First-principles data

formula & space group & case & theory & remark & result \\
\hline
an N vacancy near the interface of HfO2 on GaN(0001) & - & 1.5 Å into the GaN from interface 1, the Ga face, (0001), of GaN against HfO2, total charge +1, reaction: the N vacancy + H2 → 2 H on its cations & r2SCAN meta-GGA & one path at one site in one model; the start was held apart, and is no minimum; a doubtful saddle; may include a change elsewhere in the stack; no saddle lies above both ends; more than one step, with one saddle converged; the path dips below its end; only H's modes are counted; not checked against measurements & zero-point correction to the forward barrier (with hydrogen) 0.000 eV; zero-point correction to the forward barrier (with deuterium) 0.000 eV; zero-point correction to the reverse barrier (with hydrogen) 0.067 eV; zero-point correction to the reverse barrier (with deuterium) 0.048 eV; zero-point correction to the reaction energy (with hydrogen) -0.067 eV; zero-point correction to the reaction energy (with deuterium) -0.048 eV \\
isolated Mg adatom at the A-type step (square microfacet) of Ti(0001) & - & - & r2SCAN+rVV10 & this method missed its lab check on barriers & hopping barrier on the upper terrace 0.263 eV; hopping barrier along the step's foot 0.173 eV; barrier for descending the step by a hop, from its upper edge 0.937 eV; Ehrlich-Schwoebel barrier by a hop (descent saddle less terrace saddle) 0.674 eV; barrier for descending the step by exchange, from its upper edge 0.945 eV; Ehrlich-Schwoebel barrier by exchange (descent saddle less terrace saddle) 0.682 eV \\
polar orthorhombic HfO$_2$ & Pca2$_1$ & pair made of a N-on-O substitution and H at an interstitial site, charge -1, spin 1/2, on the O site with 3 Hf at a mean 2.10 Å, about C1 symmetry, nucleus: Hf with 6 O at 2.03 to 2.25 Å and 1 N at 2.17 Å, 3.53 Å from the atom with the most spin & PBEsol on HSE06 geometries & this charge is never the stable one; the electron may be partly the host's own & net spin on the atom (in its Voronoi cell) 0.004 electrons \\
SiH3SiH2SiH2 adsorbed on Si-terminated tetragonal WSi2(112) precovered with 12.9 O per nm² & - & 1.24 nm² cell & rev-vdW-DF2 & the surface itself rearranges; may include a further rebuilding of the surface & net Bader charge on the adsorbate -0.02 e; work function change on adsorption -0.63 eV; highest harmonic wavenumber of the adsorbate 2187 cm-1 \\
alpha-Al2O3 & R-3c & Mg on Al's site next to Zn on Al's site, in its lowest form at each charge & HSE06 hybrid DFT & the supercell may bias an open shell's anisotropy; its two charges lie on unlike sites or axes; not checked against measurements & transition level above the valence band top at a hydrostatic volume change of -1.5% (+1/0) 0.372 eV; transition level above the valence band top at a hydrostatic volume change of +1.5% (+1/0) 0.431 eV; transition level above the valence band top at -2% biaxial strain in the (001) plane (+1/0) 0.232 eV; transition level above the valence band top at +2% biaxial strain in the (001) plane (+1/0) 0.388 eV; transition level above the valence band top at -1% strain under uniaxial stress along [100] in the most favourable orientation (+1/0) 0.355 eV; transition level above the valence band top at +1% strain under uniaxial stress along [100] in the most favourable orientation (+1/0) 0.397 eV \\
gaseous SnHEt2 & - & name: diethylhydridotin & binary-encounter-Bethe (BEB) theory on G0W0 levels//ωB97X-D3(BJ) & not checked against measurements & electron-impact ionization rate coefficient (Maxwellian electrons, kT = 2 eV) 8.2e-16 m³/s; electron-impact ionization rate coefficient (Maxwellian electrons, kT = 3 eV) 5.3e-15 m³/s; electron-impact ionization rate coefficient (Maxwellian electrons, kT = 5 eV) 2.9e-14 m³/s; electron-impact ionization rate coefficient (Maxwellian electrons, kT = 10 eV) 1.4e-13 m³/s \\
BAs & F-43m & Au substituting for B at the As core of a 90° Shockley partial, Burgers vector 1/6⟨112⟩, line along ⟨110⟩, glide plane (111), core structure: glide set, with the double-period reconstruction, one defect per 13.5 Å of line & r2SCAN meta-GGA & - & distance from Au to its nearest atom (in the bulk, charge -1) 2.35 Å; Löwdin charge of Au (in the bulk, charge -1) 0.70 e; Hirshfeld moment of Au (in the bulk, charge -1) 0.22 μB \\
aqueous cleavage of the Si-Ge bond of Si(OH)2-Ge on an edge of a ten-atom cage cut from silicon and capped with H, as on a (100) face, with Si elsewhere (a cluster model of SiGe) by F⁻ & - & 3 further explicit waters, etchant at 1 mol/L, associative path & PBE0-D3(BJ)/SMD//B3LYP-D4 & this method missed its lab check; ωB97M-V's barriers for Ge and SiGe are far above those from measured etch rates & Gibbs energy barrier at 25 °C (largest rise from the reactants or any minimum reached first) 41.9 kJ/mol; log10 of the Eyring rate per bond in s⁻¹ (25 °C, 1 mol/L of etchant) 5.5 \\
NiSi & Pnma & MnP-type structure, axes b < a < c, in uniaxial strain normal to (010), lateral lattice held & r2SCAN meta-GGA & - & distance between the Si-Si neighbours that the load stretches most (at 0% tensile strain) 2.646 Å; distance between the Si-Si neighbours that the load stretches most (at 1.2% tensile strain) 2.666 Å; distance between the Si-Si neighbours that the load stretches most (at 3% tensile strain) 2.696 Å; distance between the Si-Si neighbours that the load stretches most (at 6% tensile strain) 2.750 Å; distance between the Si-Si neighbours that the load stretches most (at 9% tensile strain) 2.808 Å; distance between the Si-Si neighbours that the load stretches most (at 12% tensile strain) 2.864 Å \\
monoclinic Ga$_2$O$_3$ & - & pair made of a F-on-O substitution and a Ge-on-Ga substitution, charge 0, on the O site with 3 Ga at 1.84 to 1.94 Å and the Ga site with 4 O at 1.84 to 1.87 Å, atom: Ge with 3 O at 1.84 to 1.91 Å and 1 Ga at 2.60 Å, part of the defect & PBEsol ΔSCF on r2SCAN geometries & such values missed their lab check & core-level Ge 2p binding-energy shift (relative to Ge on Ga's site at charge +1) -1.72 eV \\
Ag$_3$Sn & Pmmn & D0a structure, axes b < c < a, in shear on (001) along [010], other stresses relaxed & r2SCAN meta-GGA & - & strain normal to the plane (at 13.1% shear strain) -1.0 %; strain normal to the plane (at 14% shear strain) -1.5 % \\
oxygen vacancy with incorporated chlorine near the interface between amorphous Al$_2$O$_3$ and the amorphous SiO$_2$ beneath it & - & 1.2 Å into the amorphous Al2O3 from interface 1 & r2SCAN meta-GGA & one site in one model; the glass itself may hold the carrier; includes a wider rearrangement of the stack; the same calculation in HSE06 missed its lab check & transition level above valence band of amorphous Al2O3 (+1/-1) 3.65 eV \\
zincblende ZnS & F-43m & Ti-on-Zn substitution, net spin 1 μB at charge +1 and 2 μB at charge 0 & HSE06 hybrid DFT & - & mass-weighted displacement ΔQ between the charge states (+1/0) 1.65 amu^½ Å; largest displacement of an atom between the charge states (+1/0) 0.08 Å \\
elementary step cyclo[CCHCHCHCHCH]* → cyclo[CCCHCHCHCH]* + H* on the Pt(111) surface & - & - & RPBE//rev-vdW-DF2 & - & activation barrier from the adsorbed reactant 0.32 eV \\
amorphous In-Ga-Zn oxide (In:Ga:Zn = 2:1:2) & - & O atom (bonded to 1 In and 2 Ga at 1.89 to 2.17 Å), defect-free, quenched sample 6 & r2SCAN with semicore states & such values missed their lab check; a learned potential made the glass & quadrupole coupling C_Q of ¹⁷O 3.73 MHz \\
clean InP(110) & - & reaction Sb(CH3)3(g) → Sb(CH3)2* + CH3* (dissociative adsorption; Sb(CH3)2 goes to the P atom and CH3 to the In atom) at two top atoms that face each other across a trough (bare In and bare P), 1.47 nm² cell & r2SCAN+rVV10 & - & zero-point correction to the activation barrier (from the adsorbed state) -0.05 eV; zero-point correction to the transition-state energy (relative to the separated reactants) -0.04 eV; zero-point correction to the adsorption energy before reaction 0.01 eV; zero-point correction to the reaction energy (from the separated reactants to the product) -0.02 eV \\
zinc-blende GaAs & F-43m & Ga on As's site next to Ga on As's site, charge +1, spin 1/2, about Cs symmetry, nucleus: Ga with 3 As at 2.44 to 2.46 Å and 1 Ga at 2.56 Å, 2.56 Å from the atom with the most spin, mean of 2 alike & r2SCAN on HSE06 geometries & the ground state is unsure & net spin on the atom (in its Voronoi cell) 0.129 electrons \\
gaseous RuOF3 & - & name: trifluorooxoruthenium & G0W0@ωB97X-D3(BJ)//ωB97X-D3(BJ) & not checked against measurements & binding energy of occupied level 7 (counted from the highest, with levels of like energy grouped) 15.8 eV; binding energy of occupied level 8 (counted from the highest, with levels of like energy grouped) 16.7 eV; binding energy of occupied level 9 (counted from the highest, with levels of like energy grouped) 17.2 eV; binding energy of occupied level 10 (counted from the highest, with levels of like energy grouped) 17.5 eV; binding energy of occupied level 11 (counted from the highest, with levels of like energy grouped) 17.7 eV; binding energy of occupied level 12 (counted from the highest, with levels of like energy grouped) 18.0 eV \\
4-atom palladium cluster on the bare (110) surface of rutile TiO$_2$ & - & lowest heaped or upright form & r2SCAN+rVV10 & depends on the slab's thickness & shortest Pd-Pd distance within the cluster 2.48 Å; shortest distance to a surface O atom 2.13 Å; net Bader charge on the cluster 0.39 e; net Hirshfeld spin moment on the cluster 1.9 μB; adhesion energy against the free cluster frozen in this shape (positive if bound) 3.85 eV \\
alpha-GaN & - & pair made of a Sc-on-Ga substitution and a Sc-on-Ga substitution, charge 0, atom: N with 4 Ga at 1.96 to 1.98 Å, 3.1 Å from the defect & HSE06 ΔSCF on r2SCAN geometries & such values missed their lab check & core-level N 1s binding-energy shift (relative to the perfect crystal) 0.11 eV \\
VSi$_2$ & P6$_2$22 & one C atom captured by the Si monovacancy, C next to 5 Si and 5 V & r2SCAN meta-GGA & rough, from a coarse k-mesh & relaxation volume -7.1 Å³ \\
aqueous-phase reaction of OH⁻ with SiF$_3$-SiH$_2$SiH$_3$ (Si cluster model) that breaks the Si-Si bond & - & 3 further explicit waters, etchant at 1 mol/L, associative path & DLPNO-CCSD(T)/CBS//B3LYP-D4 plus ωB97M-V/SMD solvation & this method missed its lab check & Gibbs energy of the reactant complex relative to the separated reactants (25 °C) 40.0 kJ/mol; Gibbs energy of the first intermediate relative to the separated reactants (adduct, 25 °C) 27.8 kJ/mol; Gibbs energy of the second intermediate relative to the separated reactants (adduct, 25 °C) -64.9 kJ/mol; Gibbs energy of the third transition state relative to the separated reactants (Si-Si breaks, 25 °C) -1.3 kJ/mol; Gibbs energy of the third intermediate relative to the separated reactants (with the bond broken and a new group on the center, 25 °C) -20.3 kJ/mol; Gibbs energy of the fourth transition state relative to the separated reactants (2 H transfers, 25 °C) -15.4 kJ/mol \\
wurtzite AlN & - & pair made of a Ca-on-Al substitution and a Mg-on-Al substitution, charge 0, spin 1, about Cs symmetry, nucleus: Al with 4 N at 1.83 to 1.92 Å, 1.92 Å from the atom with the most spin, mean of 2 alike & r2SCAN on HSE06 geometries & the ground state is unsure; the isotropic part lacks core polarization & isotropic ²⁷Al hyperfine coupling a -12.6 MHz; axial ²⁷Al hyperfine coupling b (A∥ = a + 2b) 0.28 MHz \\
gas-phase reaction GaF$_3$ + CH$_3$SH → Ga(CH$_3$S)F$_2$ + HF & - & - & ωB97X-D3(BJ) & - & Ga-F distance (reacting bond in the first reactant) 1.73 Å; Ga-F Mayer bond order (reacting bond in the first reactant) 1.06; Hirshfeld charge on the Ga in the first reactant 0.83 e; H-S distance (reacting bond in the second reactant) 1.34 Å; H-S Mayer bond order (reacting bond in the second reactant) 0.98 \\
gaseous LaCl2(OSiMe3) & - & name: dichloro(trimethylsiloxo)lanthanum & ωB97X-D3(BJ) & - & zero-point energy 3.189 eV \\
gaseous Ti2(C8H14NO2)2(OiPr)6 in the saturated vapor over solid Ti2(C8H14NO2)2(OiPr)6 (C8H14NO2 has SMILES COCCN=C(C)C=C(C)[O-]) & - & molecular crystal, space group P-1, 1 formula unit per primitive cell, hypothetical packing copied from the Zr analogue & r2SCAN+rVV10//rev-vdW-DF2 & the same calculation in rev-vdW-DF2 missed its lab check on differences between like compounds; melting and decomposition are ignored; a very soft mode may overstate the entropy and pressure & mole fraction (at the temperature where the vapor pressure is 1 Torr) 1.3e-08 \\
HfSiO$_4$ & I4$_1$/amd & pair made of an Al-on-Si substitution and a N-on-O substitution, charge +1, spin 1/2, about C1 symmetry, nucleus: Hf with 7 O at 2.01 to 2.43 Å and 1 N at 2.15 Å, 2.15 Å from the atom with the most spin & DD-PBE0 on HSE06 geometries & this charge is never the stable one & net spin on the atom (in its Voronoi cell) -0.007 electrons \\
B1 MgO & - & vanadium-on-Mg substitution, net spin 2 μB at charge +1 and 3 μB at charge 0 & HISS & - & mass-weighted displacement ΔQ between the charge states (+1/0) 1.11 amu^½ Å; largest displacement of an atom between the charge states (+1/0) 0.10 Å \\
2H-stacked MoS$_2$ (P63/mmc) in which phosphorus substitutes for 1.56% of the sulfur atoms (impurity density 5.8×10²⁰ cm⁻³) & - & bulk layered crystal, periodic array of neutral dopants, at the undoped r2SCAN+rVV10 lattice, no spin-orbit coupling & TASK on r2SCAN+rVV10 geometries & not checked against measurements & Fermi level below the valence band edge (undoped host with as many holes in jellium) 0.334 eV \\
amorphous In-Ga-Zn oxide (In:Ga:Zn = 3:1:2) & - & O atom (bonded to 2 In and 2 Zn; 3.52 Å from the defect) at an O vacancy with one H 4.4 Å away (charge -1; as H on metal; the missing O was bonded to 3 In; the metals nearest to the vacant site are In at 1.5 Å, In at 2.2 Å, Ga at 2.5 Å, In at 2.7 Å and In at 3.5 Å) & LAK on r2SCAN geometries & such values missed their lab check; a learned potential made the glass; it may ionize in a larger cell; metals trap two of the electrons, and in HSE06 such forms are almost never as stable as charge +1; includes a lasting rearrangement of the glass & quadrupole coupling C_Q of ¹⁷O 2.24 MHz \\
M-phase (P21/c) ZrO$_2$ (111) film with 6 layers of metal ions and vacuum on both sides & - & bare, doped with 1 La for Zr and 1 interstitial H per 49 Å² cell, dopants in the middle layers & r2SCAN+rVV10 & not checked against measurements; the k-mesh can miss a band edge & ionisation energy (face with the higher vacuum level) 7.10 eV; ionisation energy (face with the lower vacuum level) 7.06 eV; electron affinity (face with the higher vacuum level) 2.95 eV; electron affinity (face with the lower vacuum level) 2.90 eV; calculated band gap (counting any surface states) 4.15 eV \\
interstitially incorporated Mg in amorphous Ru$_{72}$B$_{28}$ & - & relaxed from the largest voids, mean over sites & PBEsol on r2SCAN geometries & not checked against measurements; a learned potential made the glass & solution energy (against bulk Mg) 0.83 eV \\